First-principles data

Pu2C3-type lanthanum sesquicarbide (r2SCAN-optimized geometry) was studied in PBEsol + Boltzmann transport with a constant relaxation time (remark: the same calculation in r2SCAN missed its lab check on Hall coefficients for a constant mean free path), where its ordinary Hall coefficient R_0 in the weak-field limit at 295 K (negative for electron-like carriers) equals -14.2 ×10⁻¹⁰ m³/C.
Within HSE06 + Boltzmann transport with a constant relaxation time, In₂Ba (Imma) (crystal structure from r²SCAN, cell edges a, b, c in order of increasing length) (remark: the same calculation in r2SCAN missed its lab check on Hall coefficients for a constant mean free path) is found to have a 295 K ordinary Hall coeff. (low field, B along a, − for electrons, + for holes) of 1.90 ×10⁻¹⁰ m³/C, a normal Hall coefficient at 295 K (low field along b, negative for n-type conduction) of 34.4 ×10⁻¹⁰ m³/C, a low-field ordinary Hall coefficient R_H at 295 K for B ∥ c of 5.70 ×10⁻¹⁰ m³/C and an orientation-averaged normal Hall coefficient at 295 K (low field, negative for n-type conduction) of 14.0 ×10⁻¹⁰ m³/C.
Within r2SCAN + SOC + Boltzmann transport with a constant relaxation time, LaAuSb2 (P4/nmm) (r2SCAN structure) (remark: the same calculation in r2SCAN missed its lab check on Hall coefficients for a constant mean free path; without dispersion, so weakly bound layers or chains may lie too far apart; the mean Hall coefficient's sign depends on the scattering that is assumed; so anisotropic that a polycrystal's value can lie far from the mean) is found to have a 295 K ordinary Hall coeff. (low field, B along a, − for electrons, + for holes) of -17.3 ×10⁻¹⁰ m³/C, a low-field ordinary Hall coefficient R_H at 295 K for B ∥ c of 0.756 ×10⁻¹⁰ m³/C and an orientation-averaged normal Hall coefficient at 295 K (low field, negative for n-type conduction) of -11.2 ×10⁻¹⁰ m³/C.
Within r2SCAN + Boltzmann transport with a constant relaxation time, C15 Ni₂Zr (r2SCAN-optimized geometry) (remark: this method missed its lab check on Hall coefficients for a constant mean free path; the lattice has imaginary phonons at 295 K in one or more functionals; the mean Hall coefficient's sign depends on the scattering that is assumed) is found to have an ordinary Hall coefficient R_0 in the weak-field limit at 295 K (negative for electron-like carriers) of 2.29 ×10⁻¹⁰ m³/C.